First-principles data

DFT-r2SCAN gives N substituting for O, with H added, near the a-SiO2/a-InGaZnO4 interface (6.3 Å deep in a-InGaZnO4, measured from interface 2) (remark: one site in one model; a metastable level in HSE06; the glass itself may hold the carrier; the passivant doesn't stay bonded at the defect; includes a wider rearrangement of the stack; an unsure charge correction; the same calculation in HSE06 missed its lab check) a transition level above valence band of amorphous InGaZnO4 (+6/+5) of 1.08 eV, a transition level above valence band of amorphous InGaZnO4 (+5/+4) of 1.00 eV, a transition level above valence band of amorphous InGaZnO4 (+4/+3) of 0.98 eV and a transition level above valence band of amorphous InGaZnO4 (+3/+2) of 0.93 eV.